Calculated properties

At the HISS level, C substituting for O near the a-Al2O3/a-InGaZnO4 interface (6.3 Å into the amorphous InGaZnO4 from interface 2) (remark: one site in one model; shallow levels aren't counted; includes a wider rearrangement of the stack; a lower state of another sort isn't counted) shows a stable charge across the gap of amorphous InGaZnO4 of 6 e.